First-principles data

[WC] ordered CoGa0.5Al0.5 (P4/mmm), under biaxial strain of +0.8% in the (100) plane: density of states within about 0.2 eV of the Fermi level = 0.545 states/eV per atom, mean Fermi velocity = 2.535 10⁵ m/s
[DFT (LDA)] Hf2CB (R-3m), on the lattice of Hf2CN: density of states within about 0.2 eV of the Fermi level = 0.373 states/eV per atom, mean Fermi velocity = 6.332 10⁵ m/s
[PW91] Pt5CoFe2 (P4/mmm), lattice parameters set to Fe2CoNi5 values: density of states within about 0.2 eV of the Fermi level = 0.902 states/eV per atom, spin polarisation near the Fermi level = -25.32 %, largest spin moment on one atom = 2.625 μB
[DFT-PBE] RuPdZnPb (P4mm), +1.6% biaxial strain in the (001) plane: density of states within about 0.2 eV of the Fermi level = 0.443 states/eV per atom, mean Fermi velocity = 4.688 10⁵ m/s, energy relative to the unstrained cell = 4.716 meV/atom, mean in-plane stress, positive in tension = 2.655 GPa
[DFT-PBEsol] Zn2PdRu (Pmm2), under biaxial strain of -0.5% in the (010) plane: density of states within about 0.2 eV of the Fermi level = 0.685 states/eV per atom, mean Fermi velocity = 3.800 10⁵ m/s
[DFT-PBE] ScMn5Sn2C2 (I4/mmm), -1.5% biaxial strain in the (110) plane (remark: doubtful): density of states within about 0.2 eV of the Fermi level = 0.758 states/eV per atom
[DFT-r2SCAN] HfRu2N3 (P-3m1): density of states within about 0.2 eV of the Fermi level = 0.556 states/eV per atom
[DFT-r2SCAN] Laves phase Bi2Cs (Fd-3m) (remark: doubtful: the k-mesh, or the interpolation on it, may be too coarse): density of states within about 0.2 eV of the Fermi level = 0.718 states/eV per atom
[DFT (LDA)] VN (vanadium mononitride) (Fm-3m), lattice parameters set to NbN values: density of states within about 0.2 eV of the Fermi level = 1.283 states/eV per atom, spin polarisation near the Fermi level = 47.07 %, largest spin moment on one atom = 0.878 μB
[DFT (LDA)] Cu (Fm-3m): density of states within about 0.2 eV of the Fermi level = 0.279 states/eV per atom, mean Fermi velocity = 11.49 10⁵ m/s, shear modulus (Hill average) = 71.49 GPa, Young's modulus (Hill average) = 191.8 GPa, elastic constant C11 = 248.0 GPa, elastic constant C12 = 178.6 GPa; vs observed: shear modulus = 44 GPa (approximate value), Young's modulus = 120 GPa (fcc), C11 = 168 GPa (fcc, single crystal, 298 K), C12 = 123 GPa (fcc, single crystal, 298 K)
[DFT (LDA)] Bi4TeSe3 (R-3m), +1% biaxial strain in the (0001) plane: density of states within about 0.2 eV of the Fermi level = 0.531 states/eV per atom, energy relative to the unstrained cell = 1.491 meV/atom, mean in-plane stress, positive in tension = 0.884 GPa
[DFT-PBEsol] MnCaSe3 (I4/m), under biaxial strain of +1.5% in the (110) plane (remark: not the ground state; doubtful: the cells may differ in a second way, such as a distortion that only some of them made, so their differences needn't come from the stated change): density of states within about 0.2 eV of the Fermi level = 0.280 states/eV per atom, spin polarisation near the Fermi level = -17.24 %, largest spin moment on one atom = 3.554 μB
[SCAN] TiBiFe2O6 (R3), at 6 GPa: density of states within about 0.2 eV of the Fermi level = 0.742 states/eV per atom, spin polarisation near the Fermi level = -25.39 %, largest spin moment on one atom = 3.842 μB
[DFT (LDA)] TaP (P-6m2), on the lattice of MoP: density of states within about 0.2 eV of the Fermi level = 0.160 states/eV per atom, mean Fermi velocity = 4.529 10⁵ m/s
[DFT-PBEsol] D019 yttrium trialuminide (remark: doubtful): density of states within about 0.2 eV of the Fermi level = 0.340 states/eV per atom
[DFT-PBEsol] rock-salt LaP (Fm-3m), +3.6% shear strain between [110] and [001] (remark: doubtful): density of states within about 0.2 eV of the Fermi level = 0.117 states/eV per atom
[DFT (LDA)] Ni2CoSi6 (Immm), under biaxial strain of -2.4% in the (001) plane: density of states within about 0.2 eV of the Fermi level = 0.143 states/eV per atom, energy relative to the unstrained cell = 16.58 meV/atom, mean in-plane stress, positive in tension = -9.187 GPa
[DFT (LDA)] YMoSe3 (P3m1), +1.5% uniaxial strain along [11-20]: density of states within about 0.2 eV of the Fermi level = 0.889 states/eV per atom, largest spin moment on one atom = 0.000 μB
[DFT-PBEsol] hcp Mg (P63/mmc), at 1.5 GPa: density of states within about 0.2 eV of the Fermi level = 0.422 states/eV per atom, Drude plasma energy (mean over directions) = 7.723 eV, Drude plasma energy (in the basal plane) = 7.548 eV, Drude plasma energy (along c) = 8.063 eV, resistivity times mean free path, ρλ (mean over directions) = 9.458 10⁻¹⁶ Ω m², resistivity times mean free path, ρλ (in the basal plane) = 9.760 10⁻¹⁶ Ω m²
[GFN1-xTB (tight binding)] corundum-type titanium sesquioxide: density of states within about 0.2 eV of the Fermi level = 1.799 states/eV per atom
[PBE+SOC] Pb7C (Amm2): density of states within about 0.2 eV of the Fermi level = 0.507 states/eV per atom
[vdW-DF-cx] GeZn2PSb (P4mm), at p = 3 GPa: density of states within about 0.2 eV of the Fermi level = 0.325 states/eV per atom
[vdW-DF] InV2C (P63/mmc), under biaxial strain of +1.5% in the (0001) plane: density of states within about 0.2 eV of the Fermi level = 0.759 states/eV per atom
[DFT-PBEsol] AgCuAuSn (F-43m): density of states within about 0.2 eV of the Fermi level = 0.227 states/eV per atom, mean Fermi velocity = 10.99 10⁵ m/s
[DFT (LDA)] ordered Ta1.5Nb1.5Sn (R32): density of states within about 0.2 eV of the Fermi level = 1.301 states/eV per atom
[LAK] MoTiS4 (P-6m2), +1.5% axial strain along [1-100] at fixed cross-section (remark: doubtful: the average over energy may be far from the value at the Fermi level itself, and can even change the other way): density of states within about 0.2 eV of the Fermi level = 0.145 states/eV per atom
[DFT-PBE] Cu2NI (I-4m2): density of states within about 0.2 eV of the Fermi level = 0.673 states/eV per atom, mean Fermi velocity = 3.463 10⁵ m/s
[revTPSS] PdCoFe (P3m1), ε_[0001] = +2%, uniaxial: density of states within about 0.2 eV of the Fermi level = 1.123 states/eV per atom, mean Fermi velocity = 2.562 10⁵ m/s, spin polarisation near the Fermi level = -72.47 %, largest spin moment on one atom = 2.760 μB
[DFT-PBEsol] Sn2NiCo (Pnnm): density of states within about 0.2 eV of the Fermi level = 0.622 states/eV per atom
[DFT-PBEsol] In3NSb2 (P3m1): density of states within about 0.2 eV of the Fermi level = 0.266 states/eV per atom
[DFT-PBE] Co4TiSc (F-43m), lattice parameters set to ScZrCo4 values (remark: doubtful): density of states within about 0.2 eV of the Fermi level = 1.254 states/eV per atom, spin polarisation near the Fermi level = -41.70 %, largest spin moment on one atom = 0.892 μB
[DFT-PBEsol] PtZrSi4 (Amm2), at p = 6 GPa: density of states within about 0.2 eV of the Fermi level = 0.453 states/eV per atom